OH-covered m-HfO2(-111) with 2.3 nm⁻² on-top and 2.3 nm⁻² bridge-bonded OH, after one-for-one F-for-OH exchange of 0.8 OH nm⁻² (cell area 1.31 nm²) was studied in HSE06//r2SCAN+rVV10, where its vacuum level offset between the modified and unmodified surfaces (modified minus unmodified), referenced to the bulk-like region of the slab equals -0.03 eV.

an antiparallel-stacked PtS2 bilayer in the AbC AcB configuration (anions in capital letters, lowest plane first, field D/ε0 applied along the stacking axis, positive bottom to top, atoms not allowed to move, steps give the vacuum over the slab relative to that under it, omitting the drop the field alone would produce) was studied in r2SCAN+rVV10 (remark: not checked against measurements), where its electrostatic potential step Δφ at 2 V/nm equals 1919.0 mV.

Within r2SCAN, vacancy-mediated Ag diffusion in NiSi (nickel monosilicide) (Pnma, orthorhombic) (Si-substitutional, in a pair with V_Si, axes chosen so that c > a > b) is found to have a net Bader charge of the Ag atom in the transition state of -0.10 e, a local magnetic moment on Ag in the transition state of 0.0 μ_B, a transition-state relaxation volume of 4.5 Å³, a shortest Ag–Ni separation in the transition-state geometry of 2.45 Å and a shortest Ag–Si separation in the transition-state geometry of 2.51 Å.

A Zn atom (bonded to 4 O; 3.22 Å from the defect) at interstitial H (charge -1; as a hydroxyl; nearest metals Zn at 2.4 Å, Zn at 2.4 Å, Zn at 2.6 Å, Zn at 2.8 Å and Zn at 2.9 Å) in a-InZnO (In:Zn = 1:5) was studied in HSE06 on r2SCAN geometries (remark: such values missed their lab check; a learned potential made the glass; it may ionize in a larger cell; metals trap two of the electrons, and in HSE06 such forms are almost never as stable as charge +1; includes a lasting rearrangement of the glass), where its ⁶⁷Zn C_Q equals 28.4 MHz.

A Ga atom (neighbours O at 1.85, 1.85, 1.87 and 2.00 Å; nearest metal Ga at 2.91 Å) in amorphous phase of In-Ga-Zn-O with 1:3:2 cation stoichiometry (undefected host, quenched structure no. 2) was studied in r2SCAN (remark: not checked against measurements; a learned potential made the glass), where its ΔEB(Ga 1s, initial state) with respect to the pristine-film Ga average equals -0.12 eV.

acetic acid adsorbed on hydroxylated α-Al2O3(0001), with 15.3 bridging OH per nm² (intact molecule, surface coverage 0.73 nm^-2) was studied in r2SCAN+rVV10, where its H-bond distance (shortest), adsorbate O-H donor, H···O acceptor equals 1.46 Å, its largest change in O–H bond distance upon adsorption equals 0.082 Å, its largest change in C–O bond distance upon adsorption equals -0.044 Å and its largest Δr(C–C) upon adsorption equals 0.004 Å.

Within r2SCAN ΔSCF, an Ag-for-Zr substitution in monoclinic zirconia (charge -1, atom: Ag with 4 O at 1.96 to 2.04 Å, part of the defect) (remark: such values missed their lab check, which had only other elements; less sure, as charge may have moved towards the hole) is found to have an Ag 3d core-level shift with respect to Ag_Zr in the -3 charge state of 4.03 eV and a final-state contribution to the Ag 3d core-level shift relative to Ag on the Zr site in charge state -3 of -1.92 eV.

The reaction CH3O3S* + H2 → MeSO3H + H* at a full inhibitor layer of methanesulfonic acid (bound by MeSO3H → CH3SO3* + ½ H2; 5.4 per nm²) on clean copper (111) surface (1.48 nm² supercell, gas pressure 10 Pa) was studied in transition-state theory on rev-vdW-DF2//r2SCAN+rVV10 (remark: r2SCAN+rVV10 missed its lab check on layers' densities and losses; the loss may only thin the layer), where its log₁₀ of the net reaction rate per surface site (s⁻¹) at 150 °C, side reactions ignored equals -5.5, its log₁₀ of the net reaction rate per surface site (s⁻¹) at 250 °C, side reactions ignored equals -4.0, its log₁₀ of the net reaction rate per surface site (s⁻¹) at 350 °C, side reactions ignored equals -3.0 and its log₁₀ of the net reaction rate per surface site (s⁻¹) at 450 °C, side reactions ignored equals -2.3.